Relaxed structures from a DFT study of interstitial C near the interface of Al2O3 on 4H-SiC(0001)

They can include metastable forms and reference structures, such as a clean host or a free molecule. Learned potentials proposed many of the starting structures, and made any amorphous part.

A periodic cell (Al50C76H4O81Si75, charge +1, net moment 1 μB), relaxed in r2SCAN:
286
Lattice="11.0974 0 0 -0.4268 11.0892 0 0.2194 0.2714 24.2736" pbc="T T T"
C 8.173 0.79 0.113
C 10.322 3.073 0.216
C 7.311 3.738 0.199
C 4.278 4.431 0.16
C 6.483 6.649 0.206
C 0.435 8.202 0.197
C 8.679 8.909 0.24
C 5.582 9.623 0.16
C 0.054 0.087 0.284
C 5.168 1.507 0.296
C 3.425 7.508 0.259
C 2.581 10.473 0.261
C 2.209 2.331 0.368
C 1.29 5.229 0.366
C 9.463 5.974 0.409
Si 4.737 6.183 0.737
Si 6.48 0.259 0.786
Si 8.602 2.513 0.778
Si 5.604 3.259 0.815
Si 1.699 7.011 0.848
Si 6.896 8.398 0.754
Si 8.998 10.679 0.841
Si 0.455 1.836 0.876
Si 7.734 5.443 0.872
Si 3.912 9.21 0.865
Si 0.868 9.893 0.868
Si 3.486 1.067 0.968
Si 2.636 4.05 0.988
Si 10.705 4.734 1.04
Si 9.913 7.694 0.972
C 6.464 0.295 2.714
C 8.596 2.516 2.717
C 5.598 3.257 2.725
C 4.739 6.229 2.689
C 6.92 8.446 2.673
C 3.874 9.217 2.736
C 9.025 10.668 2.743
C 3.468 1.06 2.818
C 0.491 1.804 2.775
C 2.619 4.025 2.84
C 7.744 5.467 2.761
C 1.746 6.966 2.763
C 9.881 7.703 2.83
C 0.909 9.925 2.766
C 10.721 4.736 2.873
Si 6.036 4.977 3.326
Si 5.193 7.987 3.272
Si 1.752 0.556 3.409
Si 9.868 1.302 3.384
Si 6.888 2.025 3.355
Si 3.912 2.788 3.423
Si 9.002 4.226 3.414
Si 3.038 5.761 3.389
Si 0.056 6.474 3.448
Si 8.159 7.201 3.379
Si 2.181 8.692 3.39
Si 10.296 9.439 3.405
Si 7.319 10.168 3.354
Si 4.338 10.912 3.397
Si 0.913 3.51 3.454
C 6.056 4.973 5.225
C 5.199 8.03 5.157
C 1.756 0.554 5.304
C 9.87 1.304 5.289
C 6.872 2.033 5.279
C 3.902 2.778 5.316
C 0.927 3.512 5.336
C 9.021 4.232 5.304
C 3.064 5.759 5.312
C 0.055 6.465 5.329
C 8.155 7.206 5.283
C 2.181 8.687 5.293
C 10.294 9.436 5.298
C 7.317 10.177 5.261
C 4.318 10.907 5.295
Si 4.822 6.298 5.636
Si 6.453 0.302 5.907
Si 3.463 1.046 5.924
Si 0.479 1.782 5.933
Si 8.575 2.517 5.925
Si 5.602 3.276 5.921
Si 2.637 4.012 5.946
Si 10.729 4.733 5.941
Si 7.759 5.472 5.9
Si 1.753 6.973 5.941
Si 9.862 7.708 5.919
Si 6.892 8.463 5.879
Si 3.887 9.178 5.898
Si 0.901 9.917 5.927
Si 9.015 10.669 5.909
C 5.247 6.367 7.408
C 6.432 0.278 7.8
C 3.456 1.036 7.815
C 0.46 1.761 7.82
C 8.557 2.506 7.82
C 5.595 3.282 7.833
C 2.58 3.958 7.844
C 10.735 4.71 7.828
C 7.836 5.436 7.793
C 1.642 6.956 7.829
C 9.829 7.706 7.801
C 6.892 8.472 7.784
C 3.867 9.138 7.814
C 0.893 9.902 7.817
C 9.003 10.666 7.798
C 4.253 6.076 8.218
Si 8.129 0.778 8.446
Si 5.174 1.519 8.442
Si 10.269 2.986 8.446
Si 6.715 6.732 8.45
Si 8.583 8.956 8.441
Si 10.71 11.127 8.443
Si 2.154 2.236 8.466
Si 7.313 3.763 8.483
Si 1.311 5.204 8.486
Si 9.492 5.964 8.452
Si 0.403 8.19 8.46
Si 5.576 9.641 8.47
Si 2.594 10.41 8.457
Si 4.232 4.294 8.629
Si 3.221 7.54 8.562
C 8.104 0.767 10.341
C 5.164 1.527 10.315
C 10.255 2.972 10.327
C 9.448 5.988 10.322
C 6.459 6.681 10.302
C 8.553 8.928 10.318
C 10.708 11.1 10.326
C 2.171 2.255 10.376
C 7.299 3.778 10.401
C 1.317 5.189 10.392
C 3.399 7.455 10.423
C 0.452 8.153 10.355
C 5.564 9.633 10.372
C 2.592 10.408 10.363
C 4.295 4.407 10.473
Si 0.448 1.739 10.921
Si 8.541 2.485 10.918
Si 4.744 6.199 10.93
Si 8.98 10.644 10.926
Si 6.395 0.272 10.995
Si 3.47 1.044 10.974
Si 5.614 3.217 11.01
Si 2.574 3.963 11.029
Si 10.671 4.71 10.96
Si 7.776 5.52 11.049
Si 1.701 6.905 11.022
Si 9.833 7.713 10.977
Si 6.856 8.409 10.997
Si 3.86 9.172 11.006
Si 0.887 9.868 10.968
H 0.473 1.697 12.394
H 4.773 6.226 12.422
O 10.561 4.66 12.541
O 6.179 0.329 12.622
O 3.607 1.129 12.643
O 8.426 2.424 12.576
O 9.728 7.891 12.626
O 6.891 8.262 12.59
O 3.754 9.267 12.648
O 0.88 9.665 12.608
O 9.063 10.728 12.557
O 5.591 3.144 12.668
O 2.699 3.978 12.7
O 7.98 5.703 12.671
O 1.789 6.856 12.676
Al 4.256 10.842 13.524
Al 3.92 2.831 13.64
Al 8.099 7.432 13.572
Al 9.347 4.107 13.687
Al 1.99 8.484 13.713
Al 10.172 9.431 13.713
Al 9.567 1.046 13.764
Al 6.901 2.345 13.779
Al 2.536 5.417 13.978
O 10.322 2.625 14.145
O 10.512 11.135 14.396
O 7.96 1.019 14.617
O 7.73 3.764 14.606
O 8.685 8.921 14.621
O 2.707 10.168 14.62
O 5.088 1.856 14.653
O 2.879 7.088 14.747
O 2.07 1.757 14.83
O 3.918 4.371 14.759
O 0.455 8.729 14.79
Al 1.122 11.12 14.879
O 1.243 4.58 14.992
Al 0.701 2.839 15.061
O 9.748 5.244 15.057
O 5.177 10.402 15.142
O 7.607 6.826 15.243
Al 7.921 5.142 15.742
Al 6.686 11.161 15.786
Al 0.11 5.518 16.006
Al 3.835 9.607 16.079
Al 8.142 8.388 16.23
Al 4.746 1.384 16.3
Al 4.442 4.409 16.44
Al 2.843 7.169 16.508
O 10.971 2.404 16.632
Al 0.376 8.622 16.617
O 0.605 10.72 16.608
O 0.98 6.895 16.661
O 6.238 4.391 16.759
O 4.53 7.997 16.837
O 6.413 1.383 16.898
O 2.313 8.893 16.853
O 7.375 10.013 16.912
O 3.489 11.113 17.04
O 9.703 8.463 17.15
O 4.063 2.789 17.161
O 8.883 5.07 17.321
O 3.254 5.541 17.28
Al 0.241 0.968 17.581
Al 6.858 2.953 17.696
O 0.331 4.717 17.656
O 7.292 7.446 17.719
Al 10.036 3.576 17.754
Al 1.925 10.461 17.856
O 8.536 2.625 18.087
Al 5.63 7.778 18.213
O 1.859 1.123 18.378
Al 1.868 5.19 18.417
Al 8.649 6.487 18.364
O 9.664 11.218 18.542
Al 3.283 2.143 18.607
O 0.581 9.084 18.604
Al 7.118 10.313 18.689
O 5.541 9.484 18.887
Al 9.899 9.094 18.975
O 10.645 2.6 19.218
O 2.379 3.582 19.213
Al 9.152 1.457 19.397
O 6.169 3.461 19.354
O 9.829 7.25 19.422
O 2.683 10.023 19.362
O 4.607 1.195 19.474
O 5.36 6.457 19.513
O 7.371 0.815 19.554
O 8.185 9.3 19.612
O 1.689 6.457 19.682
Al 4.304 10.475 19.665
O 8.139 5.515 19.768
Al 1.782 8.429 19.822
Al 6.478 5.118 19.939
Al 1.012 2.848 20.109
Al 5.929 2.046 20.449
O 3.393 8.145 20.582
Al 9.439 6.292 20.92
O 10.213 9.711 20.935
O 1.522 1.376 21.031
Al 4.424 6.899 21.051
O 9.623 1.169 21.196
O 0.671 4.191 21.178
Al 1.506 5.822 21.423
Al 8.527 9.19 21.401
O 4.52 10.34 21.429
Al 11.162 0.27 21.48
O 1.371 9.087 21.511
O 4.426 2.565 21.594
O 3.42 5.48 21.594
O 11.025 6.847 21.737
O 8.292 7.403 21.714
O 7.209 2.34 21.788
O 6.446 5.147 21.777
O 5.731 7.885 21.843
O 9.252 4.693 22.013
Al 3.031 9.341 22.019
O 7.28 10.364 21.962
Al 2.987 1.45 22.112
Al 8.267 0.947 22.372
Al 7.661 3.959 22.506
Al 0.003 8.525 22.517
Al 5.762 9.605 22.467
Al 3.941 4.072 22.599
Al 6.887 6.788 22.551
Al 10.845 4.203 22.726
O 2.751 10.969 23.016
O 0.397 0.378 23.134
O 3.515 8.043 23.105
O 9.385 9.164 23.105
O 2.605 2.825 23.168
O 1.233 5.254 23.213
H 5.357 1.762 23.476
H 9.748 6.295 23.596

A periodic cell (Al50C76H4O81Si75, charge +1, net moment 1 μB), relaxed in r2SCAN:
286
Lattice="11.0974 0 0 -0.4268 11.0892 0 0.2194 0.2714 24.2736" pbc="T T T"
C 8.176 0.8 0.112
C 10.323 3.083 0.22
C 7.311 3.746 0.207
C 4.28 4.436 0.16
C 6.487 6.656 0.209
C 0.434 8.209 0.19
C 5.59 9.63 0.157
C 0.051 0.099 0.274
C 5.171 1.517 0.303
C 3.431 7.513 0.261
C 8.676 8.917 0.251
C 2.586 10.477 0.261
C 2.209 2.335 0.359
C 1.29 5.236 0.365
C 9.46 5.981 0.418
Si 4.743 6.188 0.739
Si 6.485 0.268 0.785
Si 8.604 2.523 0.782
Si 5.605 3.27 0.828
Si 1.701 7.018 0.842
Si 6.892 8.402 0.77
Si 0.864 9.906 0.848
Si 8.996 10.687 0.842
Si 0.454 1.844 0.874
Si 7.731 5.449 0.887
Si 3.93 9.213 0.866
Si 3.487 1.074 0.964
Si 2.635 4.051 0.979
Si 10.704 4.743 1.042
Si 9.912 7.702 0.971
C 6.472 0.305 2.711
C 8.6 2.529 2.722
C 5.599 3.271 2.741
C 4.747 6.229 2.68
C 6.907 8.444 2.699
C 3.905 9.22 2.737
C 0.9 9.946 2.737
C 9.02 10.676 2.746
C 3.469 1.066 2.814
C 0.488 1.815 2.774
C 2.615 4.023 2.826
C 7.736 5.474 2.778
C 1.755 6.98 2.762
C 9.878 7.713 2.831
C 10.719 4.75 2.879
Si 5.187 7.954 3.329
Si 2.195 8.74 3.327
Si 1.751 0.569 3.402
Si 9.866 1.31 3.387
Si 6.892 2.035 3.354
Si 3.91 2.795 3.426
Si 8.999 4.241 3.426
Si 6.025 4.995 3.369
Si 3.065 5.752 3.358
Si 0.052 6.487 3.439
Si 8.156 7.207 3.392
Si 10.294 9.45 3.398
Si 7.315 10.169 3.362
Si 4.348 10.925 3.388
Si 0.91 3.52 3.452
C 2.211 8.78 5.196
C 1.752 0.567 5.302
C 9.867 1.309 5.294
C 6.884 2.042 5.269
C 3.893 2.791 5.321
C 0.913 3.52 5.336
C 9.022 4.256 5.319
C 6.035 4.993 5.272
C 3.08 5.733 5.252
C 0.078 6.498 5.343
C 8.156 7.212 5.29
C 5.177 7.955 5.251
C 10.292 9.447 5.294
C 7.308 10.169 5.27
C 4.335 10.931 5.28
Si 1.833 7.048 5.666
Si 6.464 0.32 5.903
Si 3.465 1.055 5.918
Si 0.475 1.791 5.935
Si 8.579 2.531 5.924
Si 5.61 3.274 5.917
Si 2.611 4.028 5.941
Si 7.738 5.486 5.92
Si 4.783 6.227 5.898
Si 9.853 7.727 5.923
Si 6.876 8.449 5.907
Si 3.916 9.21 5.882
Si 0.898 9.928 5.907
Si 9.005 10.673 5.914
Si 10.735 4.749 5.954
C 2.251 7.114 7.439
C 6.447 0.314 7.792
C 3.454 1.033 7.806
C 0.474 1.775 7.826
C 8.551 2.513 7.818
C 5.599 3.267 7.811
C 2.602 4.022 7.849
C 10.677 4.693 7.847
C 7.75 5.471 7.808
C 4.849 6.186 7.798
C 9.744 7.722 7.803
C 6.838 8.446 7.801
C 3.918 9.223 7.792
C 0.888 9.876 7.81
C 8.993 10.667 7.806
C 1.246 6.791 8.221
Si 8.13 0.795 8.447
Si 5.168 1.539 8.43
Si 3.726 7.487 8.448
Si 8.508 8.956 8.448
Si 10.708 11.138 8.441
Si 2.193 2.26 8.46
Si 10.246 2.966 8.457
Si 7.299 3.772 8.469
Si 4.332 4.492 8.466
Si 9.419 5.975 8.469
Si 6.51 6.699 8.461
Si 0.23 8.274 8.545
Si 5.607 9.698 8.457
Si 2.596 10.398 8.459
Si 1.229 5.021 8.646
C 8.105 0.778 10.342
C 5.165 1.545 10.302
C 10.25 2.972 10.342
C 9.446 5.994 10.342
C 6.457 6.704 10.344
C 3.452 7.429 10.311
C 8.546 8.938 10.329
C 10.713 11.112 10.326
C 2.193 2.258 10.371
C 7.306 3.793 10.388
C 4.313 4.479 10.363
C 0.433 8.182 10.402
C 5.569 9.656 10.358
C 2.594 10.407 10.359
C 1.299 5.13 10.494
Si 0.463 1.752 10.923
Si 8.533 2.494 10.925
Si 8.979 10.654 10.926
Si 6.393 0.291 10.989
Si 3.485 1.044 10.971
Si 5.609 3.255 10.951
Si 2.626 3.96 11.014
Si 10.644 4.701 11.011
Si 4.757 6.211 10.959
Si 1.733 6.905 10.956
Si 9.813 7.716 11.006
Si 6.85 8.426 11.012
Si 3.866 9.158 10.958
Si 0.894 9.897 10.991
Si 7.761 5.541 11.059
H 0.504 1.704 12.396
H 4.711 6.219 12.448
O 6.179 0.336 12.617
O 3.628 1.118 12.644
O 8.415 2.434 12.582
O 5.589 3.17 12.618
O 10.508 4.663 12.583
O 1.846 6.892 12.613
O 9.712 7.891 12.65
O 6.874 8.306 12.61
O 3.76 9.233 12.605
O 0.891 9.702 12.628
O 9.064 10.729 12.556
O 2.78 3.975 12.68
O 7.936 5.734 12.68
Al 4.258 10.797 13.491
Al 3.991 2.857 13.607
Al 8.064 7.433 13.582
Al 9.336 4.06 13.727
Al 1.999 8.47 13.692
Al 10.15 9.419 13.731
Al 9.56 1.022 13.778
Al 6.889 2.339 13.771
Al 2.571 5.398 13.972
O 10.328 2.592 14.15
O 10.487 11.108 14.421
O 7.955 1.013 14.617
O 7.718 3.754 14.614
O 8.661 8.92 14.633
O 2.719 10.124 14.599
O 5.134 1.908 14.651
O 2.872 7.066 14.734
O 2.055 1.698 14.848
O 3.943 4.375 14.758
O 0.457 8.722 14.781
Al 1.111 11.065 14.86
O 1.259 4.552 14.966
Al 0.711 2.804 15.064
O 9.75 5.199 15.09
O 5.17 10.414 15.126
O 7.611 6.814 15.257
Al 7.916 5.129 15.759
Al 6.683 11.157 15.787
Al 0.132 5.493 15.993
Al 3.837 9.598 16.068
Al 8.138 8.38 16.242
Al 4.743 1.382 16.276
Al 4.449 4.401 16.444
Al 2.845 7.158 16.497
O 10.972 2.391 16.636
O 0.983 6.882 16.646
Al 0.377 8.61 16.615
O 0.604 10.683 16.603
O 6.24 4.383 16.767
O 4.538 7.989 16.822
O 2.319 8.878 16.849
O 6.403 1.37 16.9
O 7.367 10.007 16.915
O 3.485 11.108 17.017
O 4.057 2.78 17.151
O 9.705 8.458 17.15
O 8.869 5.055 17.343
O 3.256 5.534 17.276
Al 0.244 0.941 17.56
O 0.339 4.704 17.644
Al 6.857 2.938 17.697
O 7.292 7.442 17.728
Al 10.034 3.569 17.753
Al 1.931 10.449 17.846
O 8.536 2.604 18.07
Al 5.627 7.772 18.21
O 1.857 1.107 18.363
Al 1.871 5.181 18.415
Al 8.643 6.476 18.374
O 9.672 11.216 18.542
Al 3.277 2.13 18.596
O 0.583 9.069 18.606
Al 7.115 10.308 18.692
O 5.539 9.477 18.887
Al 9.901 9.081 18.973
O 10.63 2.617 19.232
O 2.376 3.571 19.208
Al 9.154 1.455 19.392
O 6.171 3.455 19.355
O 9.828 7.243 19.423
O 2.69 10.012 19.35
O 4.603 1.191 19.472
O 5.357 6.452 19.512
O 7.367 0.812 19.554
O 8.19 9.302 19.613
O 1.692 6.449 19.679
Al 4.306 10.472 19.663
O 8.133 5.515 19.782
Al 1.785 8.424 19.822
Al 6.474 5.112 19.943
Al 1.006 2.849 20.11
Al 5.93 2.041 20.449
O 3.391 8.139 20.587
Al 9.439 6.291 20.925
O 10.216 9.701 20.945
O 1.525 1.373 21.02
Al 4.427 6.896 21.053
O 9.622 1.161 21.189
O 0.675 4.191 21.182
Al 1.509 5.821 21.422
Al 8.524 9.192 21.404
O 4.521 10.337 21.427
Al 11.163 0.269 21.472
O 1.374 9.093 21.509
O 4.431 2.562 21.593
O 3.422 5.478 21.595
O 11.027 6.849 21.734
O 8.295 7.405 21.719
O 7.211 2.342 21.789
O 6.441 5.146 21.783
O 5.735 7.885 21.843
O 9.252 4.695 22.019
Al 3.033 9.341 22.02
O 7.28 10.368 21.959
Al 2.987 1.451 22.106
Al 8.27 0.95 22.371
Al 7.66 3.96 22.512
Al -0.002 8.529 22.509
Al 5.764 9.606 22.466
Al 3.948 4.07 22.598
Al 6.89 6.79 22.555
Al 10.846 4.206 22.729
O 2.756 10.972 23.014
O 0.385 0.407 23.126
O 3.521 8.047 23.107
O 9.377 9.17 23.112
O 2.605 2.827 23.159
O 1.231 5.261 23.214
H 5.364 1.781 23.482
H 9.735 6.297 23.604

A periodic cell (Al50C76H4O81Si75, charge +1, net moment 1 μB), relaxed in r2SCAN:
286
Lattice="11.0974 0 0 -0.4268 11.0892 0 0.2194 0.2714 24.2736" pbc="T T T"
C 8.146 0.804 0.108
C 10.297 3.081 0.205
C 7.285 3.75 0.208
C 4.253 4.444 0.19
C 6.446 6.656 0.233
C 0.406 8.211 0.207
C 8.639 8.927 0.234
C 5.562 9.636 0.157
C 0.021 0.109 0.265
C 5.146 1.524 0.312
C 3.398 7.521 0.31
C 2.561 10.486 0.264
C 2.189 2.347 0.386
C 1.265 5.241 0.401
C 9.425 5.981 0.411
Si 6.459 0.273 0.79
Si 8.577 2.523 0.779
Si 5.583 3.273 0.845
Si 4.705 6.186 0.783
Si 6.855 8.407 0.776
Si 0.832 9.923 0.835
Si 8.965 10.694 0.835
Si 0.43 1.852 0.875
Si 7.698 5.449 0.897
Si 1.665 7.029 0.879
Si 9.862 7.713 0.943
Si 3.908 9.225 0.875
Si 3.466 1.078 0.978
Si 2.619 4.066 1.022
Si 10.666 4.731 1.028
C 6.446 0.303 2.717
C 8.574 2.524 2.719
C 4.7 6.222 2.747
C 6.862 8.446 2.703
C 3.888 9.224 2.744
C 0.857 9.976 2.713
C 8.987 10.683 2.738
C 3.45 1.062 2.824
C 0.463 1.828 2.772
C 5.582 3.269 2.757
C 7.706 5.472 2.786
C 9.809 7.738 2.786
C 2.602 4.042 2.886
C 10.681 4.724 2.855
C 1.698 7.002 2.904
Si 2.172 8.828 3.304
Si 1.725 0.591 3.404
Si 9.844 1.312 3.389
Si 6.875 2.025 3.367
Si 3.902 2.781 3.45
Si 8.965 4.227 3.433
Si 6.005 4.987 3.404
Si -0.095 6.467 3.365
Si 8.104 7.213 3.393
Si 5.155 7.948 3.365
Si 10.257 9.461 3.382
Si 7.286 10.166 3.37
Si 4.331 10.921 3.413
Si 0.891 3.522 3.47
Si 3.038 5.752 3.499
C -0.175 6.49 5.21
C 2.149 8.924 5.155
C 1.735 0.612 5.295
C 9.861 1.303 5.291
C 6.884 2.011 5.278
C 3.921 2.724 5.328
C 0.918 3.533 5.345
C 9.019 4.234 5.321
C 6.056 4.96 5.299
C 8.087 7.213 5.288
Si 1.406 7.312 5.281
C 5.135 7.92 5.278
C 10.268 9.451 5.279
C 7.29 10.151 5.274
C 4.323 10.878 5.302
C 3.136 5.626 5.513
Si 6.453 0.29 5.921
Si 3.472 1.013 5.935
Si 0.462 1.806 5.948
Si 8.577 2.513 5.935
Si 5.626 3.24 5.938
Si 7.745 5.468 5.935
Si 9.758 7.742 5.915
Si 6.837 8.439 5.928
Si 3.877 9.153 5.928
Si 0.857 10.011 5.915
Si 8.988 10.67 5.915
Si 2.646 3.902 6.005
Si 10.727 4.747 5.955
Si 4.842 6.188 5.99
C 2.297 6.485 6.458
C 6.461 0.267 7.804
C 3.484 0.994 7.817
C 0.497 1.746 7.828
C 8.591 2.495 7.822
C 5.638 3.234 7.822
C 10.758 4.718 7.832
C 7.774 5.459 7.816
C 9.889 7.676 7.781
C 6.89 8.409 7.816
C 3.896 9.122 7.821
C 0.932 9.867 7.786
C 9.02 10.637 7.797
C 2.653 3.918 7.873
C 4.823 6.179 7.865
C 1.919 6.78 7.881
Si 8.156 0.764 8.449
Si 5.196 1.505 8.442
Si 0.537 8.105 8.392
Si 8.602 8.91 8.443
Si 10.737 11.095 8.438
Si 2.216 2.21 8.483
Si 10.303 2.973 8.45
Si 7.338 3.75 8.474
Si 4.365 4.45 8.481
Si 1.372 5.119 8.531
Si 9.474 5.957 8.454
Si 6.514 6.677 8.492
Si 3.561 7.399 8.529
Si 5.614 9.634 8.47
Si 2.633 10.367 8.459
C 8.143 0.751 10.341
C 5.198 1.517 10.311
C 10.296 2.952 10.33
C 9.491 5.966 10.322
C 0.534 8.104 10.299
C 8.606 8.905 10.315
C 10.754 11.073 10.316
C 2.221 2.229 10.384
C 7.346 3.767 10.387
C 4.355 4.452 10.371
C 1.357 5.145 10.411
C 6.508 6.67 10.371
C 3.511 7.405 10.409
C 5.613 9.623 10.374
C 2.639 10.378 10.361
Si 0.494 1.717 10.919
Si 8.577 2.471 10.913
Si 0.937 9.829 10.937
Si 9.022 10.623 10.916
Si 6.431 0.263 10.994
Si 3.513 1.02 10.979
Si 5.647 3.23 10.95
Si 2.653 3.951 10.986
Si 10.716 4.688 10.971
Si 4.812 6.177 10.997
Si 1.792 6.872 10.982
Si 9.896 7.687 10.953
Si 6.908 8.394 11.012
Si 3.912 9.133 10.991
Si 7.824 5.508 11.056
H 0.504 1.667 12.393
O 10.601 4.642 12.55
H 4.792 6.137 12.487
O 9.095 10.712 12.547
O 6.208 0.319 12.622
O 8.453 2.413 12.572
O 5.627 3.161 12.619
O 1.853 6.838 12.644
O 9.786 7.873 12.603
O 6.948 8.269 12.609
O 3.785 9.237 12.637
O 0.905 9.619 12.577
O 3.653 1.114 12.652
O 2.792 3.975 12.661
O 8.046 5.67 12.686
Al 4.276 10.81 13.496
Al 4.018 2.874 13.596
Al 8.153 7.412 13.568
Al 9.365 4.105 13.679
Al 2.018 8.464 13.69
Al 10.209 9.416 13.687
Al 9.592 1.034 13.755
Al 6.927 2.343 13.768
Al 2.572 5.414 13.947
O 10.342 2.614 14.146
O 10.538 11.116 14.382
O 7.987 1.011 14.614
O 7.752 3.755 14.606
O 8.738 8.893 14.615
O 2.723 10.145 14.605
O 5.154 1.92 14.652
O 3.953 4.386 14.744
O 2.893 7.08 14.739
O 0.484 8.718 14.776
O 2.075 1.721 14.875
Al 1.138 11.096 14.88
O 1.277 4.565 14.969
Al 0.722 2.821 15.06
O 9.771 5.232 15.061
O 5.174 10.434 15.139
O 7.632 6.817 15.241
Al 7.941 5.133 15.738
Al 6.696 11.171 15.782
Al 0.146 5.505 15.983
Al 3.837 9.611 16.07
Al 8.162 8.38 16.216
Al 4.751 1.384 16.27
Al 4.455 4.406 16.43
Al 2.857 7.166 16.497
O 10.977 2.395 16.636
Al 0.387 8.614 16.601
O 0.604 10.689 16.607
O 0.996 6.887 16.656
O 6.247 4.389 16.76
O 4.543 8.005 16.823
O 6.412 1.373 16.903
O 2.322 8.887 16.853
O 7.381 10.008 16.9
O 3.486 11.119 17.029
O 4.068 2.785 17.15
O 9.716 8.458 17.15
O 8.887 5.063 17.326
O 3.269 5.542 17.277
Al 0.246 0.947 17.56
O 0.345 4.71 17.637
Al 6.858 2.948 17.689
Al 10.041 3.575 17.747
O 7.301 7.446 17.715
Al 1.931 10.449 17.854
O 8.537 2.62 18.073
Al 5.64 7.784 18.198
O 1.856 1.107 18.374
Al 1.874 5.192 18.405
Al 8.651 6.479 18.36
O 9.67 11.228 18.544
Al 3.277 2.135 18.587
O 0.583 9.081 18.616
Al 7.12 10.319 18.677
O 5.545 9.485 18.89
Al 9.9 9.083 18.965
O 10.628 2.632 19.239
O 2.377 3.578 19.204
Al 9.15 1.468 19.389
O 6.166 3.464 19.353
O 9.821 7.25 19.428
O 2.702 9.997 19.351
O 4.596 1.198 19.483
O 5.36 6.465 19.509
O 7.366 0.818 19.551
O 8.186 9.307 19.604
O 1.688 6.452 19.682
Al 4.31 10.481 19.666
O 8.132 5.519 19.771
Al 1.779 8.429 19.829
Al 6.473 5.119 19.935
Al 1.009 2.86 20.109
Al 5.919 2.055 20.448
O 3.364 8.126 20.63
Al 9.421 6.297 20.924
O 10.204 9.703 20.947
O 1.517 1.384 21.029
Al 4.424 6.886 21.04
O 9.609 1.167 21.186
O 0.687 4.198 21.197
Al 1.509 5.833 21.427
Al 8.509 9.195 21.392
O 4.504 10.33 21.433
Al 11.152 0.275 21.463
O 1.36 9.112 21.519
O 4.417 2.575 21.607
O 3.418 5.478 21.604
O 11.015 6.851 21.739
O 8.267 7.407 21.723
O 7.197 2.349 21.789
O 6.432 5.154 21.781
O 5.7 7.884 21.869
O 9.241 4.699 22.016
Al 3.02 9.334 22.041
O 7.265 10.37 21.956
Al 2.976 1.464 22.116
Al 8.255 0.954 22.363
Al 7.647 3.966 22.511
Al -0.02 8.536 22.5
Al 5.752 9.613 22.468
Al 3.932 4.078 22.619
Al 6.863 6.791 22.571
Al 10.838 4.215 22.724
O 2.746 10.98 23.022
O 0.358 0.425 23.12
O 9.356 9.18 23.102
O 2.598 2.834 23.187
O 1.225 5.282 23.239
O 3.46 8.04 23.159
H 5.341 1.792 23.492
H 9.689 6.285 23.596
